* indium monosulfide, nanosheet, two monolayers stacked with a 180° twist, sulfur over hollow sites: r2SCAN ionization energy 6.34 eV
* WSTe, nanosheet, 2L, parallel, top-layer S over bottom-layer Te: r2SCAN (remark: doubtful) electron affinity 3.00 eV
* AlGaN2 [P-3m1], 4 + 4 superlattice: PET-OMat-S (machine-learned potential) volume 10.8 Å³/atom
* ordered GeS₀.₅Te₀.₅ [Cm]: PBE (remark: doubtful) mean electron mass 0.16 m_e
* Sr₂SeSO₆ [Pm], superlattice, 1/1 stacking: MACE-MPA-0 (machine-learned potential) elastic Debye temperature 306.1 K
* Ni₂Co₄FeMn [P3m1], superlattice, 2/2 stacking: SevenNet-0 (machine-learned potential) energy of formation 0.06 eV/atom
* NbVCN [Pm]: MACE-MPA-0 (machine-learned potential) energy of formation -0.56 eV/atom
* VAsBr, nanosheet, two monolayers stacked with a 180° twist, arsenic over hollow sites: LDA net moment 0.15 μB/atom
* Nb₂VTaC₂N₂ [Pm], superlattice, 2/2 stacking: PBEsol energy of formation -0.77 eV/atom
* Zn2C2Co3Ni3 [R-3m], 2 + 2 superlattice: SevenNet-0 (machine-learned potential) energy of formation -0.07 eV/atom
* CuAu-ordered GaP₀.₅As₀.₅: r²SCAN+rVV10 hole mass (harmonic mean over directions) 0.177 m_e
* GaAlIn₂Sb₂As₂ [Pc], superlattice, 2/2 stacking: PET-OMAD-S (machine-learned potential) shear modulus (Hill average) 25.07 GPa, Young's modulus (Hill average) 64.68 GPa
* GaInSTe, nanosheet: HSE06 calculated band gap 2.36 eV
* CdSnSeS [P3m1], superlattice, 3/3 stacking: PET-OMat-S (machine-learned potential) volume 24.4 Å³/atom
* Cd₂Cs₂Br₃Cl₃ [R3̄m], superlattice, 1/1 stacking: PBEsol energy of formation -1.44 eV/atom
* C38-type manganese aluminum germanide: BLYP density of states within about 0.4 eV of the Fermi level 0.571 states/eV per atom, spin polarisation near the Fermi level -37.70 %, largest spin moment on one atom 1.770 μB; vs experimental value: ordered moment 1.7 μB (Cu2Sb type, for Mn, M(I) site)